compound	case	theory	remark	¹¹⁵In quadrupolar coupling constant C_Q [MHz]
amorphous InGaZnO4 of low density (5.53 g/cm³)	In atom (bonded to 4 O; to 5 O without the defect; 2.89 Å from the defect) at interstitial H (charge -1; as a hydroxyl; nearest metals Zn at 2.4 Å, Zn at 2.4 Å, Ga at 2.5 Å, In at 2.9 Å and Ga at 2.9 Å)	HSE06 on r2SCAN geometries	such values missed their lab check, which had only other elements; a learned potential made the glass; metals trap two of the electrons, and in HSE06 such forms are almost never as stable as charge +1; includes a lasting rearrangement of the glass	307